[DFT (r2SCAN)] InGaZnO4 with an amorphous structure, Ga atom (with a share of the trapped electrons; neighbours O at 1.93, 1.94 and 2.00 Å; nearest metal In at 2.63 Å; 1.86 Å from the defect) at an O vacancy (charge 0; the missing O was bonded to 1 In and 2 Ga; nearest metals Ga at 1.9 Å, In at 2.2 Å, Ga at 3.0 Å, In at 3.0 Å and Zn at 3.5 Å) (remark: a learned potential made the glass; includes a lasting rearrangement of the glass): change in s-orbital occupation in the atomic sphere relative to the same atom in the defect-free structure = 0.10